Calculated properties

PBEsol run on 3R-calcium disilicide, uniaxial [1-100] strain of +1.2% finished: near-Fermi-level density of states (DOS, window half-width ≈ 0.2 eV) = 0.251 states/eV per atom, average electron speed at the Fermi level = 4.111 10⁵ m/s, ħω_p (directional average) = 2.499 eV, ρ0λ averaged over transport directions = 37.94 10⁻¹⁶ Ω m², E(ε) − E(0) = 1.084 meV atom⁻¹, uniaxial stress σ (positive in tension) = 1.351 GPa
WC run on TaAl in Pm-3m finished: near-Fermi-level density of states (DOS, window half-width ≈ 0.2 eV) = 0.918 states/eV per atom
PBEsol run on NbZrTi2N4 in P4/mmm, no. 123, using the HfZrTi2N4 cell parameters finished: near-Fermi-level density of states (DOS, window half-width ≈ 0.2 eV) = 0.410 states/eV per atom
revPBE run on diplatinum silicide in I4/mmm, no. 139, (001) biaxial strain, ε = -3% finished: near-Fermi-level density of states (DOS, window half-width ≈ 0.2 eV) = 0.254 states/eV per atom, average electron speed at the Fermi level = 11.24 10⁵ m/s, E(ε) − E(0) = 32.05 meV atom⁻¹, average of the two in-plane principal stresses (tension taken as positive) = -10.78 GPa
rSCAN run on Ga2S3 in R-3c, on the lattice of In2S3 (remark: doubtful) finished: near-Fermi-level density of states (DOS, window half-width ≈ 0.2 eV) = 0.017 states/eV per atom
PBEsol run on α′-Ag3In, -1.5% (001) biaxial strain, out-of-plane dimension fixed (remark: doubtful) finished: near-Fermi-level density of states (DOS, window half-width ≈ 0.2 eV) = 0.285 states/eV per atom, E(ε) − E(0) = 5.081 meV atom⁻¹
PBE run on rocksalt columbium carbide in Fm-3m, no. 225, (001) biaxial strain, ε = +2% finished: near-Fermi-level density of states (DOS, window half-width ≈ 0.2 eV) = 0.387 states/eV per atom, average electron speed at the Fermi level = 7.783 10⁵ m/s, ħω_p (directional average) = 7.257 eV, bare in-plane plasma frequency ωp,ab = 7.214 eV, intraband plasma energy for polarisation parallel to the c axis = 7.342 eV, ρ0λ averaged over transport directions = 7.349 10⁻¹⁶ Ω m²
r²SCAN run on rhombohedral elemental antimony (remark: doubtful: the k-mesh, or the interpolation on it, may be too coarse) finished: near-Fermi-level density of states (DOS, window half-width ≈ 0.2 eV) = 0.066 states/eV per atom
AM05 run on rock-salt LaTe in Fm-3m finished: near-Fermi-level density of states (DOS, window half-width ≈ 0.2 eV) = 0.665 states/eV per atom, average electron speed at the Fermi level = 6.816 10⁵ m/s
r²SCAN run on CuAl3 in Pm-3m finished: near-Fermi-level density of states (DOS, window half-width ≈ 0.2 eV) = 0.339 states/eV per atom, average electron speed at the Fermi level = 13.17 10⁵ m/s
PBEsol run on rocksalt titanium(IV) carbide in Fm-3m, no. 225, at p = 9 GPa finished: near-Fermi-level density of states (DOS, window half-width ≈ 0.2 eV) = 0.147 states/eV per atom, ħω_p (directional average) = 3.612 eV, ρ0λ averaged over transport directions = 23.55 10⁻¹⁶ Ω m²
LDA run on NbTiN2 in P4/nmm, no. 129, using the HfTiN2 cell parameters finished: near-Fermi-level density of states (DOS, window half-width ≈ 0.2 eV) = 0.472 states/eV per atom